First-principles data

We ran PBEsol+U on Cu₃CsO₂ in P-3m1 (remark: without LO-TO splitting) and found that its ω_max(Γ) is 622 cm-1.